Computed values

KSbSr (P6<sub>3</sub>/mmc), (10-10)-oriented surface, 10.0-Å-thick slab | r²SCAN+SOC | electron affinity 3.56 eV
AlAsInP (Pmm2), (100)-oriented surface, 10.2-Å-thick slab | r²SCAN | electron affinity 4.20 eV
BeZn2SeTe2 (P3m1), (11-20) surface, 10.2 Å film | GGA-PBEsol | electron affinity 3.55 eV
O<sub>6</sub>RaSb<sub>2</sub> (P-31m), (10-11)-oriented surface, 11.0-Å-thick slab | HSE | electron affinity 3.64 eV